Computed values

* CaPtFeSi2 in I-4m2, #119: PBEsol heat of formation -0.78 eV atom⁻¹
* ZrWTi2 in Fm-3m, #225: HSE06 (remark: doubtful: it includes the strain energy of another functional's geometry) heat of formation 0.23 eV atom⁻¹
* Ti2CGe in R3m, #160: PBEsol heat of formation -0.88 eV atom⁻¹
* Sr2YAgSe4 in P2/m: optB88-vdW heat of formation -1.67 eV atom⁻¹
* Sr2CuAg3Te4 in C222, #21: revTPSS (remark: doubtful: it includes the strain energy of another functional's geometry) heat of formation -0.65 eV atom⁻¹
* In4GaN5 in I-4: r2SCAN (remark: doubtful: two programs disagree under PBEsol) heat of formation -0.18 eV atom⁻¹
* CdZn2Ga in P4/mmm, #123: r2SCAN+SOC heat of formation 0.12 eV atom⁻¹
* TaZrMn4 in F-43m: SevenNet-l3i5 (machine-learned potential) heat of formation -0.24 eV atom⁻¹